Simulation summary

formula & case & theory & mobility of holes computed using the full matrix elements [cm² V⁻¹ s⁻¹] \\
\hline
rocksalt magnesium selenide & carriers: holes & full matrix elements in PBEsol, on HSE06's bands & 28 \\